Calculated properties

LaThPSe3 (P21/m) / r²SCAN+rVV10 / E_form -1.91 eV/atom
ScFeY2O6 (R3) / r²SCAN+U / E_form -3.35 eV/atom
SbSO2F5 (Cc) / r²SCAN+D4 / E_form -1.97 eV/atom
InSeF (R3m) / r²SCAN+rVV10 / E_form -1.53 eV/atom
PbO (Fm-3m) / DFT-r2SCAN / E_form -1.00 eV/atom [experimental value: PbO (α, red, tetragonal, P4/nmm): formation enthalpy = -218.99 kJ/mol (298.15 K)]
AlCa2SbO6 (Fm-3m) / DFT-PBE / E_form -2.43 eV/atom
ordered Cs0.5K0.5Cl (R-3m) / DFT-PBE / E_form -1.99 eV/atom
VZrP (Pnma) / DFT-r2SCAN / E_form -1.22 eV/atom
Mo2HgAgF16 (P-1) / r²SCAN+U / E_form -2.19 eV/atom
AlCo3U2 (P6_3/mmc) / DFT-PBE / E_form -0.33 eV/atom
AuTlTe2 (P4/mbm) / DFT-r2SCAN / E_form -0.21 eV/atom
BeBaSiO4 (Cm) / PBE0 / E_form -3.06 eV/atom